DFT results

monoclinic Hg₆S₂Te₃Se (space group Cm, No. 8) by Stillinger-Weber (force field) -> volume 29.6 Å³ per atom
hexagonal Ga₃PdSc₃Ge₂ (space group P6̄2m, No. 189) by PBEsol -> bulk modulus 104 GPa